DFT results

According to HSE06 hybrid DFT, F on O's site next to interstitial H in monoclinic ZrO2 (P21/c) (charge +1, spin 1/2, on the O site with 3 Zr at a mean 2.09 Å, about C1 symmetry, nucleus: Zr with 7 O at 2.05 to 2.25 Å, 3.34 Å from the atom with the most spin) (remark: not checked against measurements; this charge is never the stable one) has a quadrupole coupling eQVzz/h of ⁹¹Zr of -30.3 MHz and a field-gradient asymmetry η of 0.59.